First-principles data

According to PBEsol Born charges, the cell's unreacted Si-H bonds (7, held in place) around the step Si-H* + HfCl4 → Si-Cl* + HfHCl3 on H/Si(100)-(2×1) at 1 ML coverage (one H on each dimerized Si) (A_cell = 1.2 nm²) (remark: not checked against measurements; rough, from few k-points) has a total IR absorption intensity of these bonds' stretches in the step's initial state (E-field along the surface normal) of 95 km/mol.
At the PBEsol Born charges level, the cell's unreacted Ge-H bonds (9, held in place) around the step GeH4(g) → GeH3* + H* (at two bonded surface atoms (bare Ge and bare Ge)) on H/Ge(110) (H-capped everywhere but the reacting site) (A_cell = 1.4 nm²) (remark: not checked against measurements; the product may have lower forms; rough, from few k-points) shows a total infrared stretching intensity after the reaction step, polarised perpendicular to the surface of 114 km/mol.
According to PBEsol Born charges, the cell's unreacted N-H bonds (23, held in place) around the step N-H* + SiMe3Cl → N-SiMe3* + HCl on β-Si3N4(0001) with 6.0 NH2 and 6.0 NH per nm² (1.5 nm² cell) (remark: not checked against measurements; the product may have lower forms; rough, from few k-points) has a total infrared stretching intensity after the reaction step, polarised perpendicular to the surface of 223 km/mol.
According to PBEsol Born charges, the cell's unreacted O-H bonds (5, held in place) around the step Hf-O-H* + SiH3(NiPr2) → Hf-O-SiH3* + HNiPr2 (earlier: HfCl4 binds at O-H and loses Cl as HCl, then H2O replaces the grafted group's Cl with OH, releasing HCl (three times)) on α-cristobalite SiO2(101) with 4.9 single silanols per nm² (1.6 nm² cell) (remark: not checked against measurements; the product may have lower forms; rough, from few k-points) has a total infrared stretching intensity after the reaction step, polarised perpendicular to the surface of 278 km/mol.